Computed values

HfN (space group Fm-3m), dissolved Ru, rich limits set by the pure elements or spontaneous vacancies, ignoring other compounds by PBEsol on r2SCAN geometries (remark: the same calculation in r2SCAN missed its lab check; this route is in doubt) → Q (V_Hf mechanism, equilibrium, Hf-rich, from the most stable site) 4.76 eV, equilibrium E_a for Hf-vacancy-assisted diffusion from the ground-state site, N-rich 2.75 eV